First-principles data

| Crystal | Space group | Functional | Intensity reflection coefficient at 450 nm [%] | Intensity reflection coefficient at 550 nm [%] | Intensity reflection coefficient at 633 nm [%] | Intensity reflection coefficient at 650 nm [%] |
|---|---|---|---|---|---|---|
| CaCu2Al3 | Cmcm | DFT (r2SCAN) | 65 | 61 | 59 | 59 |
| tetragonal Pt5ZnBi | P4/mmm | DFT (r2SCAN) | 65 | 68 | 68 | 67 |
| hexagonal CaAuIn | P-62m | DFT (r2SCAN) | 51 | 62 | 67 | 67 |
| triclinic C16H8Br4I3S12 | P-1 | r²SCAN+rVV10 | 17 | 22 | 17 | 16 |